{"compound": "tetragonal Y4Sb2PBi", "space_group": "P4/mmm, no. 123", "method": "DFT-HSE06", "remark": "doubtful: it includes the strain energy of another functional's geometry", "alloy formation enthalpy from the Pm-3m parent compounds Y4Sb3Bi and Y4P3Bi [meV per atom]": 48.62}